Computed values

| Formula | Space group | System | Method | Remark | Result |
|---|---|---|---|---|---|
| monoclinic HfO2 | P21/c | interstitial Li, net spin 0 μB at charge +1 and 1 μB at charge 0 | DD-r2SCAN | one charge is never the lowest (negative U); the host also self-traps holes; such values missed their lab check | emission FWHM at 0 K for hole capture in charge state 0 0.55 eV |
| a-In–Ga–Zn–O with cation ratio In:Ga:Zn = 3:2:1 | - | O atom (bonded to 2 In, 1 Ga and 1 Zn; 3.63 Å from the defect) at interstitial H (charge -1; as H on metal; nearest metals Ga at 1.8 Å, In at 2.0 Å, Zn at 2.4 Å, In at 2.5 Å and Ga at 2.8 Å) | DFT (r2SCAN) | such values missed their lab check; a learned potential made the glass; usually not the lowest form at this charge; includes a lasting rearrangement of the glass; the sign means little, as η is near 1 | C_Q (e²qQ/h) of ¹⁷O -1.70 MHz; EFG asymmetry parameter η 0.96 |
| a-In–Ga–Zn–O with cation ratio In:Ga:Zn = 1:3:6 | - | Ga atom (bonded to 4 O at 1.78 to 1.88 Å), quenched, defect-free, sample ID 2 | LAK on r2SCAN geometries | such values missed their lab check; a learned potential made the glass | ⁷¹Ga NMR quadrupolar coupling parameter C_Q -19.4 MHz |
| the reaction RuH2(PF3)* → RuH(PF3)* + H* on Al-terminated RuAl(100) | - | - | rev-vdW-DF2 | this method missed its lab check | activation barrier relative to the adsorbed reactant 0.99 eV |
| Mo_6 cluster on the clean Ta-terminated θ-TaN(0001) surface | - | energetically preferred 3D or upright adsorption geometry | DFT-PBEsol | - | d_min(Mo-Mo) in the cluster 2.31 angstrom; minimum distance to surface Ta atoms 2.55 angstrom; Bader charge transfer from the cluster to the support (positive when the cluster loses electrons) -1.32 e; total Hirshfeld spin moment of the cluster 0.0 μ_B; metal–support adhesion energy of the whole cluster, with the free cluster held in its adsorbed shape (positive if bound) 20.89 eV |
| c-silicon | - | substitutional carbon atom complexed with a substitutional gold atom (C_Si–Au_Si), total spin moment of 1 μB in the 0 charge state and 2 μB in the -1 charge state | HISS + one-dimensional multiphonon theory with HSE06 coupling | the spin is unsure; other routes probably dominate; such values missed their lab check badly, and real capture can be far faster | electron capture cross section by direct multiphonon emission at 300 K for the defect in charge state 0 5.3e-24 cm² |
| α-Al2O3 | R-3c | interstitial O, net spin 0 μB at charge 0 and 1 μB at charge -1 | DFT (r2SCAN) | one charge is never the lowest (negative U); from an extrapolated curve; such barriers missed their lab check, and real ones can be far lower | E_b,n (classical, CC diagram, q = 0 before capture) 0.03 eV; Marcus barrier for electron capture in charge state 0 0.00 eV; Marcus barrier for hole capture in charge state -1 0.00 eV |
| α-cristobalite SiO2(101) with 4.9 single silanols per nm² | - | Mg atom (in HMgO; bonded to O, and to 3 O of the surface) of the adsorbed product of the step O-Mg(C5H5)* + H2O → O-Mg(OH)* + CpH (earlier: MgCp2 binds at O-H and loses Cp as CpH), coverage 0.61 per nm² | HSE06 ΔSCF on r2SCAN+rVV10 geometries | its lab check passed, but had no case like this; its calibration, in a metal, may not carry over; the product may have lower forms | BE(Mg 2p3/2) relative to E_vac of the surface prior to adsorption (single-line experimental calibration) 56.84 eV |
| 4H-silicon carbide | - | phosphorus-for-silicon substitution complexed with an oxygen-for-carbon substitution (P_Si–O_C), 4H polytype, charge +2, spin 1/2, on the hexagonal site of C and the quasi-cubic site of Si, about Cs symmetry, nucleus: Si with 4 C at 1.87 to 1.92 Å, 3.09 Å from the atom with the most spin, mean of 2 alike | r2SCAN on HSE06 geometries | - | spin-up minus spin-down electron count in the atom's Voronoi cell 0.007 electrons |
| Cl/W(110) with 1.2 Cl atoms nm⁻² adsorbed on the originally clean surface | - | reaction Cl(g) → Cl(surface), A = 0.85 nm² per surface cell | rev-vdW-DF2//r2SCAN+rVV10 | r2SCAN+rVV10 missed its lab check | average ΔE of reaction over the coverage range from zero to the present coverage -4.24 eV |
| atomic B on Ir(211) | - | - | rev-vdW-DF2 | - | closest B(ads)–Ir(surf) contact 2.09 angstrom |
| a-In–Ga–Zn–O with cation ratio In:Ga:Zn = 2:1:2 | - | O atom (neighbours Zn at 1.95 Å (which has 4 O), In at 2.06 Å (5 O), In at 2.16 Å (5 O), In at 2.64 Å (6 O)), quenched, defect-free, sample ID 4 | LAK ΔSCF on r2SCAN geometries | not checked against measurements; a learned potential made the glass | O 1s BE shift vs. mean O BE of the defect-free film 0.15 eV |
| isolated neutral Na–Pd atom pair | - | lowest electronic state found, relative to the separated-atom limit | scalar-relativistic PBE0 | not checked against measurements | interaction potential at an internuclear distance of 1.8 Å 1.800 eV; interaction potential at an internuclear distance of 2 Å 0.161 eV; interaction potential at an internuclear distance of 2.2 Å -0.612 eV |
| GeH4 adsorbed on bare anatase TiO2(101) | - | coverage 0.86 per nm², intact | rev-vdW-DF2//r2SCAN+rVV10 | not checked against measurements | adsorption energy (negative if bound) -0.29 eV |
| amorphous ternary oxide containing gallium and zinc in a mole ratio of 1 to 5 | - | O atom (bonded to 1 Ga and 2 Zn; 3.03 Å from the defect) at an O vacancy holding one H (charge +1; as H on metal; the missing O was bonded to 4 Zn; nearest metals Zn at 1.7 Å, Zn at 2.1 Å, Zn at 2.8 Å, Zn at 3.2 Å and Zn at 3.6 Å) | LAK on r2SCAN geometries | such values missed their lab check; a learned potential made the glass; includes a lasting rearrangement of the glass | C_Q (e²qQ/h) of ¹⁷O 4.52 MHz |
| columnar-ordered In-substituted wurtzite AlN (In on 25% of cation sites, filled columns parallel to the c axis) | - | Al₃₆In₁₂N₄₈ supercell, zero stress | DFT (LDA) | - | longitudinal bulk acoustic wave velocity along the c axis, open circuit 8.87 km/s |